First-principles data

Q: What does r2SCAN+rVV10 give for Ca-substituted m-phase HfO2 (P21/c) with a Ca cation fraction of 3.12% and a compensating O-vacancy fraction of 1.56% (+2% biaxial strain relative to the polar phase's (111) plane, lowest-energy orientation for this phase, one Hf31CaO63 SQS cell)?
A: The average Bader charge of Ca is 1.57 e, the average Bader charge of Hf is 2.72 e and the average Bader charge of O is -1.36 e.